1. Zr3HfO8 (space group Pmmm, orthorhombic): HSE06@PBE theoretical smallest valence-to-conduction band gap at the same k-point 5.453 eV
2. Sn2Cu3Ni2Co (space group Pm, monoclinic), -1.5% uniaxial strain along [100]: PBEsol maximum first-shell bond length around cobalt 2.774 Å, mean ε_trans 0.538 %
3. W2NbSi6 (space group Fmmm, orthorhombic), +2% uniaxial strain along [001]: PBE N(E) within ~0.2 eV of EF 0.271 states/eV per atom
4. MnCuKS2 (space group I-4m2, tetragonal): PET-OMat-S (machine-learned potential) B0 31 GPa